[LAK on r2SCAN geometries] InGaZnO₄ in the amorphous phase, H atom (neighbours Zn at 1.78 Å (which has 4 O), Zn at 1.84 Å (4 O); nearest O at 2.36 and 2.58 Å) with the most spin in its sphere at an O vacancy holding two H (charge +1; as two H on metals; the missing O was bonded to 2 In, 1 Ga and 1 Zn; nearest metals Ga at 2.1 Å, In at 2.2 Å, Zn at 2.3 Å, In at 2.5 Å and Zn at 3.2 Å) (remark: a learned potential made the glass; the structure isn't a minimum in HSE06; this form is never the stable one in HSE06): s-orbital spin population in the atom's PAW sphere = 0.187 electrons